Calculated properties

formula; space group; functional; 1/α at 30.4 nm (TDDFT) [nm]; 1/α at 58.4 nm (TDDFT) [nm]; TDDFT reflectance at 30.4 nm [%]; TDDFT reflectance at 58.4 nm [%]
Sr2N; R-3m; r2SCAN; 30.7; 16.1; 0.86; 2.2